## Y<sub>2</sub>VIr<sub>3</sub> (R-3m), Y<sub>Ir</sub>[0] center, 24-site supercell, all Δμ = 0 relative to the elemental phases
optB88-vdW results
remark: doubtful: it includes the strain energy of another functional's geometry
formation energy: 3.43 eV

## AgAlS2 (P3m1), Bi substituting for S (4-fold site), 25% Bi
r2SCAN results
calculated gap between filled and empty levels: 0.000 eV